Computed values

- ZrSi2 (zirconium disilicide) [No. 15], Li_Si defect (next to 4 Si and 4 Zr), on 1 of 20 sublattice sites: DFT-r2SCAN DOS within ~0.4 eV of EF 0.226 states/eV per atom
- CaSi3 [No. 139], Ti_Ca defect (17-fold site), on 1 of 16 sublattice sites: AM05 DOS within ~0.4 eV of EF 0.367 states/eV per atom
- N4TaZr3 [No. 166], V_Zr^× defect (site 1 of 2), calculated in a cell of 32 atoms: DFT-PBEsol DOS within ~0.4 eV of EF 0.281 states/eV per atom
- Ag3CuIn [No. 62]: DFT (LDA) DOS within ~0.4 eV of EF 0.272 states/eV per atom